RPBE//rev-vdW-DF2 gives the reaction Ti(CH3)2(Cp)* → Ti(CH3)(Cp)* + CH3* on Si-terminated C49-TiSi2(021) (axes a < c < b) an energy barrier for the surface reaction from the adsorbed initial state of 0.50 eV.